crystal; theory; work of separation per unit area [J/m²]; shortest nearest-neighbour distance across the interface [Å]; junction contact potential [eV]
Ni₂B(101) (I4/mcm)/CoSi₂(111) (Fm3̄m); r²SCAN+rVV10; 3.94; 2.02; -0.27